PBEsol+D3(BJ) predicts that zinc-blende GaN (remark: doubtful: it includes the strain energy of another functional's geometry) has an energy relative to wurtzite of 6.25 meV/atom.
rev-vdW-DF2 gives B3 BeS an energy relative to wurtzite of -7.77 meV/atom.
PBEsol predicts that NiAs-type MgSe (P63/mmc) has an energy relative to wurtzite of -35.57 meV/atom.
N12 gives AlN (P63/mmc, no. 194) an energy relative to wurtzite of 271.0 meV/atom.